First-principles data

Pb2ScBiO6 [Fm-3m], with the lattice vectors of Ba2ScBiO6 by PBEsol → mean electron mass 0.44 m_e
CdMnS2 [Cm], (100)-plane biaxial strain: -1% by SCAN → mean electron mass 0.27 m_e
tetragonal LaVO4 by PBEsol → mean electron mass 1.19 m_e
CdSiP2 [I-42d], (001)-plane biaxial strain: +1.5% by TASK → mean electron mass 0.36 m_e
C12H4F4Cl2O2 [P-1] by HSE06+D3 → mean electron mass 2.87 m_e
Sr2CaBi2 [Cmc21] by TASK → mean electron mass 0.35 m_e
SiCl2F3I [Cmce], P = 0.5 GPa by rVV10 → mean electron mass 1.29 m_e
thiourea phase V (CH4N2S), P = 2 GPa by r2SCAN+D4 → mean electron mass 1.34 m_e
MgZnO2 [C2/m], P = 16 GPa by PBEsol (remark: doubtful: the pseudopotential, basis or grid may have caused an error) → mean electron mass 0.30 m_e
corundum-type Mg4Ta2O9, (11-20)-plane biaxial strain: +3% by MS2 → mean electron mass 1.45 m_e
C2H8N4O3 [P21/c], P = 0.5 GPa by r2SCAN+D4 → mean electron mass 2.85 m_e
CaMgPH [R-3m], +2% biaxial strain in the (0001) plane, other dimensions held by HSE06 → mean electron mass 0.48 m_e